crystal & system & functional & remark & donor level (1+/0) below E$_{c}$ [eV] & acceptor level (0/1-) below E$_{c}$ [eV] & donor level (1+/0) above E$_{v}$ [eV] & acceptor level (0/1-) above E$_{v}$ [eV] \\
\hline
substitutional nitrogen impurity (N_O) in amorphous InGaZnO$_{4}$ prepared by melt quenching at 270 K/ps & mean across sites & DFT-HSE06 & a learned potential made the glass; not checked against measurements, and a related check on crystals missed; a single hole may be bound too weakly & 0.79 & 0.93 & 1.67 & 1.51 \\